Calculated properties

When a film with its surfaces parallel to the (001) planes of CaO2 (t ≈ 14 Å, outermost Ca atoms replaced with Mg) is calculated with HLE16, the CBM depth below vacuum is 4.3 eV.
We ran HSE on the (100) surface of Sc2S3 (Fddd) (3.7 Å film) and found that its CBM depth below vacuum is 3.8 eV.
We ran r²SCAN on the (11-20) face of Rb2KAt3 (P-3m1) (slab thickness = 7.8 Å) and found that its CBM depth below vacuum is 1.8 eV.
We ran r²SCAN on the (110) face of Tl2GeF6 (Fm-3m) (slab thickness = 6.0 Å) and found that its CBM depth below vacuum is 2.7 eV.
We ran GGA-PBEsol on the (100) face of Cs2N3Br (P4/mbm) (slab thickness = 9.4 Å) and found that its CBM depth below vacuum is 1.1 eV.
When the (100) surface of Ga3NPAs (Imm2) (7.4 Å film) is calculated with r²SCAN, the CBM depth below vacuum is 4.6 eV.
We ran GAM on the (100) face of ordered Mg0.4Zn0.6S0.2Se0.8 (Imm2) (slab thickness = 8.0 Å) and found that its CBM depth below vacuum is 3.5 eV.
We ran SOGGA on the point defect Ge_As in a sheet of AsP (doped with 6.25% germanium) and found that its CBM depth below vacuum is 4.8 eV.
When the (100) face of Cs2SbOF5 (I4mm) (slab thickness = 6.3 Å) is calculated with PBEsol+D3(BJ), the CBM depth below vacuum is 2.1 eV.
We ran r²SCAN on the (11-20) face of delafossite CuAlO2 (R-3m) (slab thickness = 8.5 Å) and found that its CBM depth below vacuum is 2.7 eV.
We ran HSE12 on the (10-10) face of Pb2CdSe3 (P-3m1) (slab thickness = 7.3 Å) and found that its CBM depth below vacuum is 3.7 eV.
We ran r²SCAN on the (010) surface of Tl3SeF (P21/m) (6.3 Å film) and found that its CBM depth below vacuum is 3.1 eV.